Task: estimate the HSE06 hybrid DFT result for the (100) face of EuIn2Ir4Ge4 (space group I-42m) (10.4-Å-thick slab).
Answer: net magnetic moment μ 0.69 μ_B/atom